Lu2ScSn3O6 in C2/m by r2SCAN -> average volume per atom 16.0 Å³/atom
BaPdGe3 in I4mm, -3% uniaxial strain along [110] by r2SCAN+D3(BJ)-ATM -> average volume per atom 21.3 Å³/atom